Ba3La in Pm-3m was studied in DFT (LDA), where its average electron speed at the Fermi level equals 3.797 10⁵ m/s.